When CTe2 [P42/mnm] (at a pressure of 1.5 GPa) is calculated with HSE06+D3, the a-axis length is 6.613 Å, the c is 4.436 Å, the density is 4.575 g/cm^3, the avg. NN distance r_NN is 1.894 Å, the smallest first-neighbour distance of tellurium is 1.894 Å and the d_max from Te to its first coordination shell is 1.894 Å.

When Pb3HgSe2Te2 [Cmmm] (ε_biax = -2.4% in the (010) plane) is calculated with r²SCAN, the a-axis length is 8.525 Å, the lattice parameter b is 13.16 Å, the c is 4.248 Å, the density is 8.605 g/cm^3, the avg. NN distance r_NN is 2.978 Å and the smallest first-neighbour distance of tellurium is 2.896 Å.

As measured, InP (zincblende, F-43m) has a density of 4.789 g/cm³. We ran r²SCAN on NaCl-type InP and found that its a-axis length is 5.496 Å, its density is 5.832 g/cm^3, its avg. NN distance r_NN is 2.748 Å, its smallest first-neighbour distance of phosphorus is 2.748 Å and its d_max from P to its first coordination shell is 2.748 Å.

We ran r²SCAN on Mg2Pt4B [Cmmm] (at 6 GPa) and found that its a-axis length is 4.132 Å, its lattice parameter b is 11.77 Å, its c is 4.160 Å, its density is 13.79 g/cm^3, its avg. NN distance r_NN is 2.277 Å and its smallest first-neighbour distance of boron is 2.066 Å.